First-principles data

| compound | system | functional | remark | offset of the highest occupied level from that of the polar Pca2_1 phase, aligned at the anions [eV] | conduction band minimum relative to that of the polar Pca21 phase (aligned at the anions) [eV] |
|---|---|---|---|---|---|
| Hf₀.₇₅Zr₀.₂₅O₂ in the tetragonal P42/nmc structure with Ba replacing 3.12% of the cations, charge-balanced by vacancies on 1.56% of the O sites | fully relaxed Hf₂₃Zr₈BaO₆₃ supercell, one special quasi-random structure | HSE06 on r2SCAN+rVV10 geometries | not checked against measurements; the tetragonal cell is distorted, and is tetragonal only on average | -0.03 | 0.30 |
| orthorhombic antipolar ZrO₂ (space group No. 61, Pbca) containing holmium on 6.25% of its cation sites and charge-balancing oxygen vacancies on 1.56% of its O sites | fully relaxed Zr₃₀Ho₂O₆₃ supercell, one special quasi-random structure | HSE06 on r2SCAN+rVV10 geometries | not checked against measurements; 4f levels left out | -0.10 | -0.01 |
| Ga-P co-doped m-Hf₀.₅Zr₀.₅O₂ (P21/c), 3.12 cat% Ga and 3.12 cat% P | fully relaxed Hf₁₅Zr₁₅GaPO₆₄ supercell, one special quasi-random structure | HSE06 on r2SCAN+rVV10 geometries | not checked against measurements | 0.02 | -0.13 |
| Si-Sn co-doped m-HfO₂ (P21/c), 3.12 cat% Si and 3.12 cat% Sn | fully relaxed Hf₃₀SiSnO₆₄ supercell, one special quasi-random structure | HSE06 on r2SCAN+rVV10 geometries | not checked against measurements | 0.08 | -0.11 |
| tetragonal (P42/nmc) phase of ZrO₂ with cation-site La on 6.25% of cation sites and anion-site H on 3.12% of anion sites | fully relaxed Zr₃₀La₂O₆₂H₂ supercell, one special quasi-random structure | HSE06 on r2SCAN+rVV10 geometries | not checked against measurements | 0.24 | 0.14 |
| antipolar orthorhombic (Pbca) HfO2 with Mg on 6.25% of the cation sites and W on 6.25% of the cation sites | stress-free, one quasi-random Hf28Mg2W2O64 cell | HSE06 on r2SCAN+rVV10 geometries | not checked against measurements | -0.10 | -0.09 |
| monoclinic (P21/c) ZrO2 with S on 1.56% of the anion sites | stress-free, Zr32O63S cell | HSE06 on r2SCAN+rVV10 geometries | not checked against measurements | 0.00 | -0.15 |
| antipolar orthorhombic (Pbca) HfO2 with C on 3.12% of the anion sites and compensating vacancies on 3.12% of the O sites | stress-free, Hf32C2O60 cell | HSE06 on r2SCAN+rVV10 geometries | not checked against measurements | -1.71 | -0.02 |
| antipolar orthorhombic (Pbca) HfO₂ co-doped with 3.12 cat.% Sr and 6.25 cat.% Ta | fully relaxed Hf₂₉Ta₂SrO₆₄ supercell, one special quasi-random structure | HSE06 on r2SCAN+rVV10 geometries | not checked against measurements | 0.02 | -0.01 |
| La-P co-doped m-HfO₂ (P21/c), 3.12 cat% La and 3.12 cat% P | fully relaxed Hf₃₀LaPO₆₄ supercell, one special quasi-random structure | HSE06 on r2SCAN+rVV10 geometries | not checked against measurements | -0.08 | 0.00 |
| tetragonal HfO₂ in P42/nmc with La at 12.5% and Si at 6.25% of the cation sites and O vacancies at 3.12% of the O sites for charge neutrality | fully relaxed Hf₂₆La₄Si₂O₆₂ supercell, one special quasi-random structure | HSE06 on r2SCAN+rVV10 geometries | not checked against measurements; the tetragonal cell is distorted, and is tetragonal only on average | 0.01 | -0.02 |
| (Sc, H)-codoped Pbcn HfO₂ with 6.25% of the cations replaced by Sc and 3.12% of the anions by H | fully relaxed Hf₃₀Sc₂O₆₂H₂ supercell, one special quasi-random structure | HSE06 on r2SCAN+rVV10 geometries | not checked against measurements | -0.35 | 0.07 |
| monoclinic (P21/c) Hf0.5Zr0.5O2 with Ga on 6.25% of the cation sites and P on 6.25% of the cation sites | stress-free, one quasi-random Hf14Zr14Ga2P2O64 cell | HSE06 on r2SCAN+rVV10 geometries | not checked against measurements | 0.06 | -0.09 |
| tetragonal (P42/nmc) ZrO₂ co-doped with 6.25 at.% Y and 3.12 at.% Mo (cation basis) | fully relaxed Zr₂₉Y₂MoO₆₄ supercell, one special quasi-random structure | HSE06 on r2SCAN+rVV10 geometries | not checked against measurements | -0.17 | 0.40 |
| non-polar orthorhombic (Pbcn) ZrO2 with Y on 6.25% of the cation sites and Cl on 3.12% of the anion sites | stress-free, one quasi-random Zr30Y2O62Cl2 cell | HSE06 on r2SCAN+rVV10 geometries | not checked against measurements | -0.24 | 0.14 |